First-principles data

Experimentally, FeS2 (Pa-3) has a shear modulus of 132.5 GPa (pyrite, isotropic polycrystalline average), a Young's modulus of 286.8 GPa (pyrite, 298 K, average value), a Poisson's ratio of 0.137 (pyrite), a C11 of 381.8 GPa (pyrite, single crystal, 298 K) and a C12 of 30.8 GPa (pyrite, single crystal, 298 K). According to optB88-vdW, pyrite iron disulphide (space group Pa-3) has an isotropic shear modulus of 132 GPa, an isotropic Young's modulus of 308 GPa, an isotropic Poisson's ratio of 0.164, an elastic constant C11 of 388 GPa, an elastic constant C12 of 35.7 GPa and an elastic constant C13 of 35.7 GPa.